DFT results

In-Ga-Zn oxide (amorphous, 2:1:2 metal atomic ratio), In atom (neighbours O at 2.06, 2.08, 2.10, 2.15 and 2.26 Å; nearest metal Zn at 3.05 Å; 2.67 Å from the defect) at interstitial H (charge +1; as a hydroxyl; nearest metals Zn at 2.5 Å, In at 2.6 Å, In at 2.7 Å, Zn at 2.9 Å and In at 3.1 Å); r²SCAN ΔSCF (remark: not checked against measurements; a learned potential made the glass; without the cell's charged background, about 0.2 eV higher per unit of positive charge); XPS chemical shift ΔEb of the In 3d level relative to its mean in the defect-free film: 0.14 eV
low-density a-InGaZnO4 (ρ = 5.53 g/cm³), In atom (with a share of the trapped electrons; neighbours O at 2.11, 2.17, 2.21 and 2.54 Å; nearest metal Zn at 2.73 Å; 1.75 Å from the defect) at an O vacancy with one H 3.2 Å away (charge -1; as H on metal; the missing O was bonded to 3 In and 1 Ga; the metals nearest to the vacant site are Zn at 1.4 Å, In at 1.8 Å, In at 2.3 Å, Ga at 3.0 Å and Ga at 3.5 Å); LAK ΔSCF on r²SCAN geometries (remark: not checked against measurements; a learned potential made the glass; metals trap two of the electrons, and in HSE06 such forms are almost never as stable as charge +1; includes a lasting rearrangement of the glass; without the cell's charged background, about 0.2 eV higher per unit of positive charge); XPS chemical shift ΔEb of the In 3d level relative to its mean in the defect-free film: -0.20 eV